According to HSE06 + transition-state theory with r²SCAN prefactors, H_i defect in amorphous In-Ga-Zn oxide, cation ratio In:Ga:Zn = 4:1:1 (mean over samples) (remark: a learned potential made the glass; the activation energy is too high, to judge by measurements) has a diffusion activation energy of the defect (charge state +1, 100–400 °C) of 1.36 eV.
According to ωB97M-V//ωB97X-D3(BJ), the MoBr(CO)2⁻ + CO⁺ ion-pair channel of gas-phase MoBr(CO)3 under electron impact (remark: not checked against measurements) has a thermochemical onset at 0 K of 13.57 eV.
According to r2SCAN, an In atom (bonded to 6 O; to 5 O without the defect; 2.49 Å from the defect) at interstitial H (charge -1; as a hydroxyl; nearest metals In at 2.5 Å, In at 2.6 Å, Zn at 2.6 Å, Zn at 2.7 Å and In at 2.9 Å) in amorphous 5:1:6 indium-gallium-zinc oxide (remark: not checked against measurements; a learned potential made the glass; it may ionize in a larger cell; metals trap two of the electrons, and in HSE06 such forms are almost never as stable as charge +1; includes a lasting rearrangement of the glass; without the cell's charged background, about 0.2 eV higher per unit of positive charge; with the core hole its sign may differ) has an In 1s XPS binding energy shift (initial-state approximation) referenced to the mean of all In sites in the defect-free film of -0.41 eV and an In 1s BE shift (initial state only, same atom, defective minus pristine) of -0.57 eV.
At the HISS level, F on O's site in amorphous In-Zn oxide (In:Zn = 1:2) (at an O site originally bonded to In at 2.11 Å, In at 2.13 Å, In at 2.26 Å, In at 2.32 Å, Fermi level at the conduction band minimum, against ½F2 and ½O2) (remark: a learned potential made the glass; not checked against measurements; one site in one model; the ion has left its site, so it's more like an interstitial near a neutral vacancy; includes a lasting rearrangement of the glass) shows a formation energy in charge state -1 of -0.12 eV.
At the PBE0-D3(BJ)//ωB97X-D3(BJ) level, dissociative electron ionisation of an isolated GeF3Br molecule giving neutral GeF2Br, F⁺ and 2 outgoing electrons (remark: not checked against measurements) shows a thermochemical onset at 0 K of 22.41 eV.
At the rev-vdW-DF2 level, CH3C(C)CH_ads on tungsten (110) shows a d_min(C–W), adsorbate C to surface W of 2.00 angstrom, a maximum C-C bond length within the adsorbate of 1.50 angstrom and a maximum C–H bond distance in the adsorbate of 1.11 angstrom.
According to HISS, near-interface oxygen vacancy in a-SiO2/a-InGaZnO4 (4.3 Å into the amorphous InGaZnO4 from interface 2, at a site bonded to 4 Zn) (remark: one site in one model; one charge is only metastable; the glass itself may hold the carrier; a nearby site is lower; a lower state of another sort isn't counted; not converged with the cell's size; a lower structure may be missing; the same calculation in HSE06 missed its lab check) has a (+2/+1) charge transition level above the VBM of amorphous InGaZnO4 of 3.70 eV.
According to DD-PBE0, N on O's site in amorphous In-Ga-Zn oxide (In:Ga:Zn = 5:1:3) (at an O site originally bonded to Zn at 1.91 Å, Zn at 1.99 Å, In at 2.25 Å, Fermi level at the conduction band minimum, against ½N2 and ½O2) (remark: a learned potential made the glass; not checked against measurements, and a related check on crystals missed; one site in one model) has a formation energy in charge state +1 of 5.14 eV and a formation energy in charge state -1 of 3.72 eV.
At the r2SCAN level, a Ga atom (neighbours O at 1.82, 1.86 and 1.89 Å; nearest metal Ga at 3.19 Å; 1.73 Å from the defect) with the most spin in its sphere at an O vacancy (charge +1; the missing O was bonded to 1 In, 1 Ga and 1 Zn; nearest metals Ga at 1.7 Å, Zn at 2.1 Å, In at 2.4 Å, Zn at 3.0 Å and Ga at 3.5 Å) in amorphous InGaZnO4 (remark: not checked against measurements; a learned potential made the glass; this method's Ga and In couplings were 30 to 70% too small in two measured radicals; the isotropic part lacks core polarization; this form is never the stable one in HSE06) shows an a_iso for ⁶⁹Ga of 2097 MHz, a ⁶⁹Ga principal hyperfine coupling (smallest in magnitude) of 2024 MHz, an intermediate-magnitude principal value of the ⁶⁹Ga hyperfine tensor of 2025 MHz and a ⁶⁹Ga hyperfine tensor eigenvalue of greatest magnitude of 2242 MHz.
At the PBEsol on r²SCAN geometries level, Ru_Zr in a-Zr41Si11N48 (mean over sites) (remark: not checked against measurements; a learned potential made the glass) shows a substitutional formation energy referenced to bulk Ru and bulk Zr of 4.03 eV.
At the r²SCAN+rVV10 level, a freestanding (110)-oriented ZrO2 thin film 8 cation layers thick, cut from the ferroelectric orthorhombic Pca2_1 phase (polar axis c, with 3 HCl taken up on each face per 37 Å² cell) (remark: not checked against measurements) shows an ECN of cation layer 1 from each surface, averaged over the two sides of 6.6, an ECN of cation layer 2 from each surface, averaged over the two sides of 6.3, an ECN of cation layer 3 from each surface, averaged over the two sides of 6.6 and an ECN of cation layer 4 from each surface, averaged over the two sides of 6.6.
At the optB88-vdW//r²SCAN+rVV10 level, the reaction Ru(PhEt)(Et-chd) → Ru(PhEt)* + Et-chd (Ru(PhEt)(Et-chd) = (1-ethyl-1,4-cyclohexadiene)(ethylbenzene)ruthenium) on Cu2O(100) with 5.6 bridging OH per nm² (a model of copper's native oxide) (1.43 nm² cell) (remark: r2SCAN+rVV10 missed its lab check on barriers; a higher saddle may lie on the way; a lower path may exist) shows a transition-state level, with the zero of energy at the separated reactants of 1.17 eV.
At the r2SCAN level, 3C-SiC (F-43m) with Ga on 3.12% of the C sites (1.5×10²¹ cm⁻³) (periodic array of neutral dopants, at the undoped r2SCAN lattice, no spin-orbit coupling) (remark: not checked against measurements) shows a band velocity relative to the undoped band's (corrected for the array's band folding, valence band, at the level that one hole per dopant would reach) of 0.95, a retained unfolding weight (valence band, at the level for 1 hole per dopant) of 63 %, a share of the band on Ga (valence band, at the level that one hole per dopant would reach) of 1.3 % and a share of the band on the replaced atom before doping (valence band, at the level that one hole per dopant would reach) of 2.3 %.
According to optB88-vdW//rev-vdW-DF2, the elementary step cyclo[C(C(CH)(CH2))CH(O)CHC(C)CHCH]* + O* -> cyclo[C(C(C)(CH2))CH(O)CHC(C)CHCH]* + OH* on the Ru(0001) surface (remark: the same calculation in rev-vdW-DF2 missed its lab check) has an activation energy relative to the separately adsorbed reactants of 1.59 eV.
At the harmonic transition-state theory on optB88-vdW//rev-vdW-DF2 level, the reaction Rh(chd)* → Rh* + chd* on Rh(211) (chd: 1,3-cyclohexadiene) (remark: the same calculation in rev-vdW-DF2 missed its lab check on barriers) shows a log10 k_fwd (s⁻¹) at 200 °C of 4.1, a log10 k_fwd (s⁻¹) at 300 °C of 5.5, a log10 k_fwd (s⁻¹) at 400 °C of 6.6 and a common logarithm of the rate constant of the back reaction in s⁻¹ per site, at 300 °C and unit coverages of 5.2.
According to detailed balance with unit sticking on RPBE//rev-vdW-DF2, CH2NH_ads on molybdenum (110) (remark: the same calculation in rev-vdW-DF2 missed its lab check on binding energies) has a log10 of the desorption rate constant in s⁻¹ at 200 °C of -1.0, a log10 of the desorption rate constant in s⁻¹ at 300 °C of 2.3 and a log10 of the desorption rate constant in s⁻¹ at 400 °C of 4.5.
At the r²SCAN+rVV10 level, the band of the twist of CH2 bonded to C and N (mixed with the rock of CH3 bonded to C; 3 modes per cell) at the reacting site before the step O-H* + O-Hf(NEtMe)3* → (O)2Hf(NEtMe)2* + HNEtMe (earlier: Hf(NEtMe)4 binds at O-H and loses NEtMe as HNEtMe) on SiO2 (amorphous, surface OH: 4.1 nm⁻²) (1.5 nm² cell) (remark: such values missed their lab check in r2SCAN+rVV10; one small patch, and a learned potential made the glass) shows a harmonic vibrational frequency of the band's lowest mode of 1292 cm^-1 and a highest harmonic frequency in the band of 1334 cm^-1.
According to HISS, a Si dangling bond (backed by three C) with added SH near the interface of SiO2 on the polar faces of 4H-SiC (0.8 Å into the 4H-SiC from interface 1, the Si face, (0001), of 4H-SiC against SiO2) (remark: one site in one model; the site was built around H, so may be tight; a lower structure may be missing; the passivant also bonds to other atoms; not checked against measurements) has a passivation reaction energy (negative if exothermic) exchanging atoms with orthorhombic S8 and H2 molecules (Fermi level at mid-gap of 4H-SiC) of -0.32 eV and a passivation reaction energy (negative if exothermic) from H2S, releasing 1/2 H2 (Fermi level at mid-gap of 4H-SiC) of 0.18 eV.
At the LAK + defect scattering theory level, a tungsten atom occupying an aluminum lattice site in CuAl (#12) (the 2d Al site, cell with β = 125°) (remark: not checked against measurements) shows an orientationally averaged specific residual resistivity (dilute limit) of 47.2 μΩ cm per at.%.
According to r2SCAN, an ordered alloy formed by replacing 1 out of every 8 Si atoms with Sn in silicon (#227) (neutral Si7Sn cell of symmetry P-43m, in shear on (111) along [11-2], other stresses relaxed) has a shear stress (true) at 1.4% applied shear strain of 0.72 GPa, a shear stress (true) at 3.5% applied shear strain of 1.75 GPa, a shear stress (true) at 7% applied shear strain of 3.29 GPa, a shear stress (true) at 10.5% applied shear strain of 4.56 GPa, a shear stress (true) at 14% applied shear strain of 5.57 GPa and a shear stress (true) at 17.5% applied shear strain of 6.30 GPa.
At the PBEsol level, (La, F) co-doped anatase TiO2 (1 La_Ti + 1 F_O in 8 f.u.) (lowest arrangement found, stress-free, space group P1, the ideal anatase cell's axes a ≤ b) (remark: the same calculation in r2SCAN+rVV10 missed its lab check; functionals give different space groups; the cell is polar, so this may be a frozen ferroelectric's response) shows a frequency of the soft mode polarized along a of 128 cm^-1, a soft-mode frequency along the b axis of 49 cm^-1, a frequency of the soft mode polarized along c of 235 cm^-1, a soft-mode share of the a-axis lattice permittivity of 0.13, a soft-mode fraction of the ionic dielectric tensor component ε_ion,bb of 0.17 and a fractional soft-mode contribution to ε_ion along c of 0.13.
At the LDA level, Mg-doped polar orthorhombic HfO2 (Pca2₁) with Mg on 3.12% of cation sites and charge-compensating vacancies on 1.56% of O sites (clamped to the polar phase's (111) plane at +1% biaxial strain, in its own lowest orientation, one quasi-random Hf31MgO63 cell) (remark: not checked against measurements) shows a min(apc, bpc, cpc) of 5.000 angstrom, a second-longest pseudocubic lattice parameter of 5.021 angstrom and a largest pseudocubic lattice parameter of 5.198 angstrom.
At the PBEsol level, wurtzite AlN co-doped with Mg (4.17% of cation sites) and V (2.08% of cation sites) (stress-free, one quasi-random Al45Mg2VN48 cell) shows a static dielectric constant perpendicular to c at fixed strain of 8.72 and a c-axis static dielectric constant, strain-clamped of 10.54.
At the ωB97M-V/C-PCM//B3LYP-D4 level, water-induced Si–Ge bond scission in aqueous SiH(GeH3)F-GeH3 (a molecular model of SiGe) (3 further explicit waters, in pure water, associative path) (remark: this method missed its lab check; the change with temperature is unreliable; ωB97M-V's barriers for Ge and SiGe are far above those from measured etch rates) shows a log10 of the Eyring rate constant per bond (s⁻¹) in pure water at 80 °C of -1.3 and a log10 of the Eyring rate constant per bond (s⁻¹) in pure water at 160 °C of -0.1.